DFT results

DD-PBE0 on HSE06 geometries run on m-hafnium oxide, Zr-N pair (Zr_Hf–N_O), 0 charge state, spin-1/2, at the O site with 3 Hf neighbors at an average distance of 2.08 Å, near-C1 symmetry (remark: this charge is never the stable one) finished: net spin on all the Hf atoms = 0.01 electrons, net spin on all the N atoms = 0.84 electrons, net spin on all the O atoms = 0.16 electrons, net spin on all the Zr atoms = -0.01 electrons